Formula, Symmetry, System, Theory, Remark, Work function φ [eV]
Y3RhGa3Sn2, "P-62m, No. 189", "(10-10) face, film 12.4 angstroms in thickness", N12, -, 3.05
Mo3N2, "R-3m, No. 166", "(10-11) face, film 4.9 angstroms in thickness", r2SCAN+rVV10, -, 4.56
Ni2CuSn4, R-3m, "(0001) surface, 8.6 Å film", DFT-LDA, -, 4.32
Mn2ZnC, -, "(11-20) film, about 8 Å thick (on the ordered crystal's own axes), with Fe for the outermost Mn", r²SCAN, doubtful, 4.39
Pt2CuGa, I4/mmm, "(100) surface, 6.0 Å film", HISS+SOC, "doubtful: the k-mesh, or the interpolation on it, may be too coarse", 4.96
Ti6CBi2, I4/mmm, "(101) surface, 19.4 Å film", GGA-PBEsol, -, 3.95
CaZrP2, R3m, "(11-20) surface, 9.4 Å film", SOGGA, -, 3.87
Zr5Ru4Cu, P4/mmm, "(110) surface, 6.8 Å film", r²SCAN, -, 4.20
InAuNiSn, "C2/m, No. 12", "(010) face, film 4.1 angstroms in thickness", vdW-DF-cx, -, 4.21
Pd2In, "Pnma, No. 62", "(010) face, film 10.4 angstroms in thickness", r²SCAN, -, 4.52
HfZr2NbN4, "R-3m, No. 166", "(11-20) face, film 8.0 angstroms in thickness", TM, -, 3.41
ordered W0.8Mo0.2Si2, "C2/m, No. 12", "(100) face, film 8.3 angstroms in thickness", GGA-PBEsol, -, 4.54
MgZr2, -, "(10-11) slab, roughly 14 Å in thickness, outermost Mg sites occupied by In", HSE, -, 3.87
Ti3Se4, "C2/m, No. 12", "(010) face, film 8.7 angstroms in thickness", r²SCAN, -, 4.46
Ni6In2C, "Fm-3m, No. 225", "(111) face, film 17.3 angstroms in thickness", GGA-PBEsol, -, 4.87
MnGeTe3, R-3, "sheet, 2 layers", mBEEF, -, 5.25
Sc4IrBi2, "I4/mcm, No. 140", "(101) face, film 12.3 angstroms in thickness", DFT-LDA, -, 3.85
LaIrIn4, "Pmma, No. 51", "(001) face, film 7.4 angstroms in thickness", r²SCAN, -, 3.47
RuCoCu2Al5, "Imm2, No. 44", "(010) face, film 6.2 angstroms in thickness", MS-PBEl, doubtful, 4.22
BaAu3Si, "R3m, No. 160", "(11-20) face, film 13.5 angstroms in thickness", r²SCAN, "doubtful: the cells may differ in a second way, such as a distortion that only some of them made, so their differences needn't come from the stated change", 3.80
Fe4Co4PtNi, "Amm2, No. 38", "(010) face, film 5.4 angstroms in thickness", GGA-PBEsol, -, 4.82
Pt2AuSn6, "P-31m, No. 162", "(10-10) face, film 17.3 angstroms in thickness", DFT-LDA, -, 4.58
ScNiCu, "I4mm, No. 107", "(110) face, film 6.8 angstroms in thickness", GGA-PBEsol, -, 3.72
ZnIr2Sn2, P-3m1, "(10-11) surface, 12.4 Å film", r²SCAN, -, 4.66